DFT results

Within transition-state theory on r2SCAN+rVV10, a single Ti adatom at an A step (with a square microfacet) of Mg(0001) (remark: this method missed its lab check on barriers; the search for paths was incomplete; the adatom is metastable, as it's lower once it enters or rearranges the surface; a saddle lies slightly off the traced path; the prefactor is assumed, and may be tenfold off; only a scale, as the barrier is under 3 kT) is found to have a per-path rate constant for interlayer exchange down the step at 25 °C of 9.8e+11 s⁻¹, a per-path rate constant for interlayer exchange down the step at 100 °C of 1.1e+12 s⁻¹, a per-path rate constant for interlayer exchange down the step at 250 °C of 1.3e+12 s⁻¹ and a per-path rate constant for interlayer exchange down the step at 400 °C of 1.4e+12 s⁻¹.
Within transition-state theory on PBEsol with r2SCAN+rVV10's prefactor, a single tungsten adatom at the B-type step edge, with its triangular microfacet, on iridium (111) (remark: the same calculation in r2SCAN+rVV10 missed its lab check on barriers; the adatom is metastable, as it's lower once it enters or rearranges the surface; the prefactor is assumed, and may be tenfold off) is found to have a per-path rate constant for interlayer exchange down the step at 25 °C of 1.1e+06 s⁻¹, a per-path rate constant for interlayer exchange down the step at 100 °C of 2.2e+07 s⁻¹, a per-path rate constant for interlayer exchange down the step at 250 °C of 6.6e+08 s⁻¹ and a per-path rate constant for interlayer exchange down the step at 400 °C of 4.3e+09 s⁻¹.
Within transition-state theory on r2SCAN+rVV10, a single Au atom adsorbed at a close-packed step of Pt(100) (remark: this method missed its lab check on barriers; the program warned about an electronic state; the prefactor is assumed, and may be tenfold off) is found to have a per-path rate constant for interlayer exchange down the step at 25 °C of 3.7e-09 s⁻¹, a per-path rate constant for interlayer exchange down the step at 100 °C of 5.4e-05 s⁻¹, a per-path rate constant for interlayer exchange down the step at 250 °C of 3.0 s⁻¹ and a per-path rate constant for interlayer exchange down the step at 400 °C of 1300 s⁻¹.
Within transition-state theory on RPBE with r2SCAN+rVV10's prefactor, a single Sn atom adsorbed at a close-packed step of Ag(100) (remark: the same calculation in r2SCAN+rVV10 missed its lab check on barriers; the prefactor is assumed, and may be tenfold off) is found to have a per-path rate constant for interlayer exchange down the step at 25 °C of 9.9e+07 s⁻¹, a per-path rate constant for interlayer exchange down the step at 100 °C of 7.5e+08 s⁻¹, a per-path rate constant for interlayer exchange down the step at 250 °C of 7.4e+09 s⁻¹ and a per-path rate constant for interlayer exchange down the step at 400 °C of 2.7e+10 s⁻¹.
Within transition-state theory on r2SCAN+rVV10, a single Cr adatom at a close-packed step of Cu(100) (remark: this method missed its lab check on barriers; the prefactor is assumed, and may be tenfold off) is found to have a per-path rate constant for interlayer exchange down the step at 25 °C of 64 s⁻¹, a per-path rate constant for interlayer exchange down the step at 100 °C of 9000 s⁻¹, a per-path rate constant for interlayer exchange down the step at 250 °C of 2.5e+06 s⁻¹ and a per-path rate constant for interlayer exchange down the step at 400 °C of 5.8e+07 s⁻¹.
a single adatom of Rh at a step of type A (square microfacet) on Pd(111) was studied in transition-state theory on PBEsol (remark: the same calculation in r2SCAN+rVV10 missed its lab check on barriers; the adatom is metastable, as it's lower once it enters or rearranges the surface; the prefactor is assumed, and may be tenfold off), where its per-path rate constant for interlayer exchange down the step at 25 °C equals 1.1e+10 s⁻¹, its per-path rate constant for interlayer exchange down the step at 100 °C equals 3.2e+10 s⁻¹ and its per-path rate constant for interlayer exchange down the step at 250 °C equals 1.1e+11 s⁻¹.
Within transition-state theory on PBEsol, a single adatom of Pt at a step of type A (square microfacet) on Rh(111) (remark: the same calculation in r2SCAN+rVV10 missed its lab check on barriers; the prefactor is assumed, and may be tenfold off) is found to have a per-path rate constant for interlayer exchange down the step at 25 °C of 8400 s⁻¹, a per-path rate constant for interlayer exchange down the step at 100 °C of 380000 s⁻¹, a per-path rate constant for interlayer exchange down the step at 250 °C of 2.9e+07 s⁻¹ and a per-path rate constant for interlayer exchange down the step at 400 °C of 3.3e+08 s⁻¹.